Calculated properties

MgCl$_{2}$ surface with (10-14) orientation, ligand transfer Cl* + BBr3 → Br* + BClBr2, which hands Br to a top Mg atom (originally bonded to 5 Cl), 1.56 nm² cell by r2SCAN+rVV10 (remark: not checked against measurements) → adsorption energy of the reactant in the initial state, negative when bound -0.67 eV, E$_{rxn}$, isolated reactants to isolated products -0.12 eV, reaction energy with products still adsorbed, relative to the separated reactants -0.53 eV, product desorption energy 0.40 eV
ditantalum carbide (Ta$_{2}$C) (P-3m1), substitutional Ga on the C site (GaC) by r2SCAN → Ga Bader charge -1.11 e, μ(Ga) 0 Bohr magnetons, trace of the relaxation volume tensor 12.6 Å^3, nearest Ga–Ta separation 2.38 Å
Si(100)-(2×1), with one NH2 and one H on each dimer, and every NH2 on the same side of the row, band of the bend of SiH bonded to three Si (8 modes per cell), 1.2 nm² cell by PBEsol (remark: not checked against measurements) → integrated IR absorption intensity per cell, polarised along the surface normal 1.0 km/mol
columbium carbide (NbC) (Fm-3m), vacancy-assisted Rh migration, on Nb's site, paired with a vacancy of Nb by r2SCAN (remark: not checked against measurements; activation energies built on it missed their lab check) → migration energy for three-dimensional diffusion 4.30 eV, peak energy of the highest impurity–vacancy exchange step, measured from the most strongly bound impurity–vacancy pair 2.22 eV
reaction SiH2I2* → SiH2I* + I* on Si-terminated PtSi(011) (axes b < a < c) precovered with 6.3 I per nm², 1.58 nm² cell by RPBE//rev-vdW-DF2 (remark: the barrier may be too high, as the path starts above the reactants' lowest state; the layer rearranges into a higher form than its reference, and a lower one may exist) → saddle-point energy with respect to the gaseous reactant 3.10 eV
monoclinic zirconium(IV) oxide, substitutional W on the Zr site (WZr), charge 0, spin 1, about C1 symmetry, nucleus: O with 3 Zr at 2.17 to 2.28 Å and 1 W at 2.20 Å, 2.2 Å from the atom with the most spin by DD-PBE0 on HSE06 geometries → isotropic ¹⁷O HFCC 0.77 MHz, uniaxial hyperfine constant b of the oxygen-17 nucleus (A∥ = a + 2b) 1.82 MHz, eQV_zz/h at the ¹⁷O nucleus -1.63 MHz, net unpaired spin inside the atomic Voronoi polyhedron 0.038 electrons
elemental ruthenium (Ru) (P6$_{3}$/mmc), Mn_Ru-O_i pair, 96-site supercell by r2SCAN → Mn–O separation in the most stable configuration found 1.77 Å
β-phase Ga$_{2}$O$_{3}$ (010) facet with a hydroxyl layer of 5.8 terminally bound and 5.8 bridge-bonded OH per nm², C atom (in C4H10AlO; bonded to 3 H and C; one of 2 alike) of the adsorbed product of the step O-H* + AlMe2(OiPr) → O-AlMe(OiPr)* + CH4, coverage 0.73 per nm² by r2SCAN+rVV10 (remark: the product may have lower forms) → carbon–hydrogen bond length 1.09 Å, r(C-C) 1.52 Å, vertical position with respect to the top non-H surface atom prior to adsorption 1.6 Å
Ge(111) whose top-layer Ge atoms each carry one H, etch step I(g) → I (on the site's own Ge), with none of the surface's bonds parted (the first reaction of I• near the Ge-Ge back bond of (*Ge)3GeI), 1.25 nm² cell by r2SCAN+rVV10 (remark: this method missed its lab check on barriers; a barrierless path may exist; a lower path may exist; another bond may react more easily; its electronic state is in doubt; semilocal DFT tends to lower or remove radicals' barriers; the product is barely a minimum; the saddle may be that of another motion) → E$_{a}$,rev 0.00 eV
amorphous In-Ga-Zn oxide (In:Ga:Zn = 2:1:3), Zn atom (bonded to 4 O; 3.67 Å from the defect) at an O vacancy holding two H (charge +2; as one H on metal and a hydroxyl; the missing O was bonded to 3 In and 1 Zn; nearest metals In at 2.0 Å, Zn at 2.3 Å, In at 2.4 Å, In at 2.8 Å and Zn at 2.8 Å) by LAK on r2SCAN geometries (remark: such values missed their lab check; a learned potential made the glass; the sign means little, as η is near 1) → ⁶⁷Zn NMR quadrupolar coupling parameter C_Q -19.8 MHz
the second transition state in the aqueous cleavage of the Si-O bond of SiF3-OH by water (helped by H3PO4), 3 further explicit waters, etchant at 1 mol/L, associative path; at this point: 2 H transfers by ωB97M-V/SMD//B3LYP-D4 → Wiberg bond order (WBO) of the silicon–oxygen bond to the leaving group 0.70, IAO charge on the central Si atom 2.03 e, IAO-derived partial atomic charge on the O being displaced -0.88 e
a-HfO$_{2}$ with OH at 6.7 per 100 Å², recoil ejection of Hf(OH) from the surface, kick along the outward normal to the group Hf(OH) as a whole, which has 6 Hf-O bonds to the surface and whose Hf lies 2.22 Å below the highest atom, 1.19 nm² cell at 0 K, one trajectory after a recoil of 14.71 eV, the departing fragment being the kicked atoms with any ligands that hung on them, less any that have broken away by r2SCAN molecular dynamics (remark: may be off, as the trajectory didn't conserve energy well; a learned potential made the glass) → magnetic moment within the departing fragment's atomic spheres at 14.8 fs 0.00 Bohr magnetons, magnetic moment within the departing fragment's atomic spheres at 28.3 fs 0.00 Bohr magnetons, magnetic moment within the departing fragment's atomic spheres at 46.3 fs 0.00 Bohr magnetons, magnetic moment within the departing fragment's atomic spheres at 64.3 fs 0.00 Bohr magnetons, magnetic moment within the departing fragment's atomic spheres at 85.3 fs 0.00 Bohr magnetons, magnetic moment within the departing fragment's atomic spheres at 112.3 fs 0.00 Bohr magnetons
cubic yttrium sesquioxide, complex of substitutional Si on the Y site and an O vacancy (SiY–VO), charge 0, spin 1/2, on the Y site with 6 O at a mean 2.28 Å, about C1 symmetry, nucleus: Y with 5 O at 2.14 to 2.36 Å, 3.83 Å from the atom with the most spin by PBEsol on HSE06 geometries (remark: this charge is never the stable one) → net unpaired spin inside the atomic Voronoi polyhedron 0.048 electrons
Ag atom inserted into amorphous W$_{2}$N, relaxed from the largest voids, mean over sites by PBEsol on r2SCAN geometries (remark: the same calculation in r2SCAN missed its lab check; a learned potential made the glass; other atoms move most in some hops; the glass settled further at some sites; an estimate, as the glass settled further at some sites; single hops understate the barrier to diffusion) → solution energy at the easiest hop's saddle against bulk Ag 3.02 eV
Al vacancy near the SiO$_{2}$/Al$_{0.25}$Ga$_{0.75}$N interface, polar faces of Al$_{0.25}$Ga$_{0.75}$N, 1.4 Å into the Al0.25Ga0.75N from interface 2, the N face, (000-1), of Al0.25Ga0.75N against SiO2, at a site bonded to 4 N by HSE06 (remark: one site in one model; the defect moves or rebonds away from this site; includes a wider rearrangement of the stack; this method missed its lab check) → E$_{T}$,vert(+1→0) − E$_{V}$(Al$_{0.25}$Ga$_{0.75}$N) 2.93 eV, E$_{relax}$ after vertical transition (+1 → 0) 1.07 eV, E$_{T}$,vert(0→+1) − E$_{V}$(Al$_{0.25}$Ga$_{0.75}$N) 1.12 eV, E$_{relax}$ after vertical transition (0 → +1) 0.75 eV, total mass-weighted displacement, +1/0 3.9 amu^½ Å
amorphous-phase In$_{2}$O$_{3}$, O atom (bonded to 4 In; 3.07 Å from the defect) at interstitial H (charge -1; as a hydroxyl; nearest metals In at 2.5 Å, In at 2.7 Å, In at 2.8 Å, In at 2.9 Å and In at 2.9 Å) by HSE06 on r2SCAN geometries (remark: such values missed their lab check; a learned potential made the glass; it may ionize in a larger cell; metals trap two of the electrons, and in HSE06 such forms are almost never as stable as charge +1; includes a lasting rearrangement of the glass) → oxygen-17 quadrupolar coupling C_Q 4.81 MHz
cubic boron nitride, interstitial C (C$_{\mathrm{i}}$), charge -1, 1 unpaired electron, no free-carrier scattering, 1e20 defects/cm³ by PBEsol (partly with r2SCAN force constants) + T-matrix and Boltzmann transport (remark: the same calculation in r2SCAN missed its lab check on dopants that give free carriers; the defect's scattering is probably a little low; leaves out scattering by the defect's spin or reorientation; from a small supercell, whose images affect the defect strongly) → relative lowering of the 300 K lattice thermal conductivity 56 %, increase in inverse thermal conductivity at 300 K 1.5 m K/kW
SiO$_{2}$(101) (α-cristobalite, 4.9 NH$_{2}$ nm⁻²), C atom (in C6H18N3Zr; bonded to 3 H and N; one of 6 alike) of the adsorbed product of the step N-H* + Zr(NMe2)4 → N-Zr(NMe2)3* + HNMe2, coverage 0.61 per nm² by r2SCAN ΔSCF on r2SCAN+rVV10 geometries (remark: not checked against measurements; one of several forms of this termination; the surface is metastable, as it has a lower form; the product may have lower forms) → shift in C 1s binding energy from C bonded to 3 H and N in gas-phase Zr(NMe2)4 (mean over 8 atoms) -1.15 eV, initial-state part of the C 1s shift (relative to C bonded to 3 H and N in gaseous Zr(NMe2)4, a mean over 8 such atoms) -0.45 eV, core-hole screening (final-state) term of the C 1s binding energy shift w.r.t. C with 3 H and one N neighbors in gas-phase TDMAZ, a mean over 8 such atoms -0.70 eV
Si dangling bond (backed by two Si and one O) with As in place of the Si near the interface of SiO2 on Si0.75Ge0.25(001) strained to Si, 0.8 Å into the Si0.75Ge0.25 from interface 2 by r2SCAN (remark: one site in one model; shallow levels aren't counted) → defect charge q stable over the whole Si$_{0.75}$Ge$_{0.25}$ bandgap 0.00 e
gas-phase dissociative ionization e⁻ + NbF4(OtBu) → NbF4⁺ + OtBu + 2 e⁻ by B2GP-PLYP-D3(BJ)//ωB97X-D3(BJ) (remark: not checked against measurements) → minimum energy thermochemically required for the reaction at 0 K 12.47 eV
lone Cu adatom on the Ru-alloyed Al(111) surface, with Ru in 25% of top-layer sites by r2SCAN+rVV10 (remark: this method missed its lab check on metal adatoms; the adatom is metastable, as it's lower once it enters or rearranges the surface; the adatom is partly embedded, or the surface buckles under it; the added element's arrangement is assumed) → adatom binding energy relative to the free atom (negative = bound) -3.709 eV
initially bare In0.5Ga0.5As(110), after adsorbing 8.2 Cl per nm², reaction HCl(g) → Cl(surface) + 1/2 H2(g), 1.46 nm² cell by RPBE//r2SCAN+rVV10 (remark: r2SCAN+rVV10 missed its lab check on metals; a rebuilt layer, which a real surface needn't reach; the alloy is an ordered stand-in) → average reaction energy from zero to this coverage -0.46 eV
NH$_{3}$ on Rh(111) with 1.3 hfac nm⁻² preadsorbed, 1.57 nm² cell, hfac: hexafluoroacetylacetonate by rev-vdW-DF2 → d(N_ads–Rh_surf), shortest 2.12 Å, longest N-H bond length in the adsorbate 1.03 Å
single N$_{2}$ molecule in an interstitial position in amorphous 1:5 Ga-Zn oxide, mean over sites beside voids by DD-PBE0 (remark: a learned potential made the glass; not checked against measurements; a lower hop is often missed; one hop doesn't show how mobile it is) → smallest site-to-site hopping barrier of N$_{2}$ (one hop, charge 0) 1.54 eV
Mg$_{3}$CdTe$_{4}$ (P-43m), interstitial Ta (Ta$_{\mathrm{i}}$), an ordered alloy, with the pure elements as reservoirs by HSE06 (remark: a lower state may be missing; a hybrid suits this metal reservoir poorly; not checked against measurements) → defect formation energy at the valence band maximum (q = -1) 7.74 eV
Ga-Zn-O in the amorphous phase (Ga:Zn at. ratio 5:1), Ga atom (with a share of the trapped electrons; neighbours O at 1.84, 1.90 and 1.96 Å; nearest metal Ga at 2.39 Å; 1.56 Å from the defect) at an O vacancy (charge 0; the missing O was bonded to 3 Ga; nearest metals Ga at 1.5 Å, Ga at 1.6 Å, Ga at 2.8 Å, Ga at 3.1 Å and Ga at 3.7 Å) by LAK on r2SCAN geometries (remark: such values missed their lab check; a learned potential made the glass) → C_Q (e²qQ/h) of ⁷¹Ga -27.7 MHz, asymmetry parameter η of the electric field gradient tensor 0.64
Ta (Im-3m), W on Ta's site at the 1/2⟨111⟩ 71° mixed dislocation, Burgers vector 1/2⟨111⟩, line along ⟨111⟩, glide plane (110), one defect per 8.5 Å of line by RPBE on PBEsol geometries (remark: the same calculation in r2SCAN missed its lab check) → binding energy to the dislocation (positive = attractive) 0.09 eV
In-Ga-O in the amorphous phase (In:Ga at. ratio 1:2), Ga atom (bonded to 4 O; to 6 O without the defect; 2.28 Å from the defect) at an O vacancy holding two H (charge 0; as two H on metals; the missing O was bonded to 3 Ga; nearest metals Ga at 1.9 Å, Ga at 2.3 Å, Ga at 2.7 Å, Ga at 3.0 Å and Ga at 3.3 Å) by LAK on r2SCAN geometries (remark: such values missed their lab check; a learned potential made the glass; includes a lasting rearrangement of the glass) → C_Q (e²qQ/h) of ⁷¹Ga 23.6 MHz
polar o-phase ZrO$_{2}$ (Pca2_1) doped with Mg on 3.12% of cation sites, with 1.56% of the O sites vacant for charge compensation and a further 3.12% vacant uncompensated, stress-free, one quasi-random Zr31MgO61 cell, single domain, axis 1 the long one and 3 along the polarization as counted from fluorite by r2SCAN (remark: not checked against measurements; functionals disagree widely) → piezoelectric stress coefficient e$_{33}$ -1.26 C/m²
product complex in the RuCl₃ + CH₃Cl abstraction channel of the gas-phase RuCl₄ + CH₃ reaction, in the doublet electronic state by r2SCAN-D4//ωB97X-D3(BJ) (remark: not checked against measurements; a ground state's spin is unsure) → H − H(separated reactants) at 298 K -87.9 kJ mol⁻¹
InN(0001)-2x2 (N adatoms, otherwise H-covered), reaction SiH3* + H* → SiH4(g) (recombinative desorption) at an adatom and the nearest rest atom (N-SiH3 and In-H), 1.30 nm² cell by RPBE//r2SCAN+rVV10 (remark: r2SCAN+rVV10 missed its lab check on barriers; a structure isn't fully relaxed; the reference surface relaxed to a lower form) → overall activation energy, largest rise from any state to a later one, with desorption included 2.47 eV
unbroken Si-O bond near the SiO$_{2}$-on-Si(001) interface, 0.5 Å into the Si from interface 1, total charge 0, reaction: Si-O + H2 → Si-H + H-O by r2SCAN (remark: one path at one site in one model; not checked against measurements) → energy of the reaction-path starting point relative to the neutral site and H$_{2}$ at infinite separation 0.11 eV, apparent reaction barrier measured from the isolated neutral site and gaseous H$_{2}$ 2.21 eV, E$_{FS}$ relative to neutral site + H$_{2}$(g) 1.12 eV